According to DFT-r2SCAN, As substituting for Si at the coincidence interface of tetragonal WSi2(110) with Ti-terminated TiN(111) (most stable site, one solute atom per 0.71 nm², matched at 4:9 surface cells, rotated by 0.2°, TiN strained by 1.2% and 0.4%) (remark: an idealized interface, with no sites tried inside the TiN) has a distance from the As solute to the nearest Ti atom of 2.44 Å, a distance from the As solute to the nearest W atom of 2.53 Å, a distance from the As solute to the nearest Si atom of 2.59 Å, a Bader charge of solute As of -0.77 e and a Voronoi cell volume of the As solute of 13.8 Å3.